Simulation summary

compound  case  theory  remark  E_ads (negative for stable adsorption) [eV]
AlMe2(OiPr) adsorbed on amorphous SiO2 with 4.1 OH per nm²  molecular adsorption, coverage 0.69 nm⁻²  ωB97M-V//r2SCAN+rVV10  the same calculation in r2SCAN+rVV10 missed its lab check; one small patch, and a learned potential made the glass; counts from the monomer, though the vapour can be largely dimers; the surface is metastable, as it has a lower form; at best metastable, as a reacted form is lower in r2SCAN+rVV10  -1.93
SiF2 adsorbed on Si(111)-(1×1)-H with monolayer H termination of the top Si atoms  molecular adsorption, coverage 0.87 nm⁻²  rev-vdW-DF2//r2SCAN+rVV10  not checked against measurements  -0.23
CHF3 adsorption on fluorinated monoclinic HfO2(001), bridging F coverage 7.6 nm⁻²  molecular adsorption, coverage 0.95 nm⁻²  ωB97M-V//r2SCAN+rVV10  not checked against measurements; one of several forms of this termination; the surface is metastable, as it has a lower form  -0.63